DFT results

Sb substituting for Si at the Σ3 (111)[1-10] symmetric tilt grain boundary in fluorite NiSi2, one solute atom per 0.88 nm²; RPBE (remark: not checked against measurements); segregation energy at the most stable site, relative to a substitutional site in bulk NiSi2 (negative = favorable segregation): -1.54 eV
S substituting for Si at the metastable form of the coincidence interface of Si-terminated NiSi2(111) with N-terminated TiN(111), A = 0.88 nm² per solute, coincidence lattice of 7:12 surface meshes, azimuthal rotation 10.9°, TiN strained by -2.8% and -2.8%; RPBE (remark: not checked against measurements; an idealized interface, with no sites tried inside the TiN; the clean interface may be only metastable); segregation energy at the most stable site, relative to a substitutional site in bulk NiSi2 (negative = favorable segregation): -1.01 eV
S substituting for Ni at the metastable form of the coincidence interface of Si-terminated NiSi2(111) with O-terminated α-quartz SiO2(0001), substituting on the most open Ni site, one solute atom per 0.88 nm², matched at 7:4 surface cells, rotated by 19.1°, SiO2 strained by 2.4% and 2.4%; r²SCAN (remark: not checked against measurements; an idealized interface, with no sites tried inside the SiO2; the partner has distorted; the clean interface may be only metastable); segregation energy relative to a substitutional site in bulk NiSi2 (negative = favorable segregation): -4.01 eV
Si-site Ni at the coincidence heterointerface of NiSi2(111) and cubic (3C) SiC(111) with both surfaces terminated by Si, interface area per antisite atom 1.13 nm², commensurate at 9:13 surface cells, 13.9° twist, SiC strains 2.9% / 2.9%; r²SCAN (remark: not checked against measurements; an idealized interface, with no sites tried inside the SiC); segregation energy at the most stable site, relative to a substitutional site in bulk NiSi2 (negative = favorable segregation): 0.48 eV